First-principles data

formula	space group	case	theory	calculated band gap [eV]
AlGaIn4P6	Pm, No. 6	-1.5% uniaxial strain along [100]	HSE06@PBE	1.54
LuScLa2O6	Pm, No. 6	-	DFT-HSE06	5.24
NaAgSe	P4/nmm	-0.75% biaxial strain in the (001) plane	DFT-r2SCAN	0.55
ordered Sn0.125Si0.875C	P3m1, No. 156	-	DFT-PBE	0.89